Calculated properties

Q: What does r2SCAN, against HSE06's band edges give for Zn on Al's site in Al4C2SeS (I-4)?
A: The defect's acceptor level, above the valence-band top is 0.91 eV, the defect's deepest level, from the nearer band edge is 0.91 eV, the peak of the defect's emission is 1.06 eV and the defect's classical barrier to capture is 0.85 eV.

Q: What does r2SCAN, against HSE06's band edges give for substitutional Al on the Bi site in Bi₁₂SnO₂₀ (#197)?
A: The defect's acceptor level, above the valence-band top is 2.65 eV, the defect's deepest level, from the nearer band edge is 0.86 eV, the peak of the defect's emission is 1.20 eV and the defect's classical barrier to capture is 0.34 eV.

Task: estimate the a hydrogen-like model (on r2SCAN+rVV10's band mass) result for Ta on W's site in 2H-WS2 (P63/mmc) (remark: a hydrogen-like estimate).
Answer: defect's acceptor level, above the valence-band top 0.09 eV and defect's deepest level, from the nearer band edge 0.09 eV

Task: estimate the r2SCAN+rVV10, against HSE06's band edges result for Cr replacing Sn (Cr<sub>Sn</sub>) in Cd<sub>2</sub>SnSiAs<sub>4</sub> (I-4).
Answer: defect's acceptor level, above the valence-band top 0.71 eV and defect's deepest level, from the nearer band edge 0.21 eV